Computed values

[r²SCAN] Y4Pd12PS15 [R32, No. 155]: density of states within about 0.4 eV of the Fermi energy = 0.259 states/eV per atom
[AM05] Ba2TiRuO6 (barium titanium ruthenium oxide) [Fm-3m, No. 225]: density of states within about 0.4 eV of the Fermi energy = 0.331 states/eV per atom, spin polarisation near the Fermi level = -28.00 %, largest atomic spin magnetic moment = 1.317 μB
[r2SCAN-L] Sc3P (scandium phosphide) [Pnma, No. 62]: density of states within about 0.4 eV of the Fermi energy = 1.007 states/eV per atom
[r2SCAN+SOC] Pt7Cu5 intermetallic [Pmm2, No. 25], neutral H interstitial, calculated in a cell of 36 atoms: density of states within about 0.4 eV of the Fermi energy = 0.668 states/eV per atom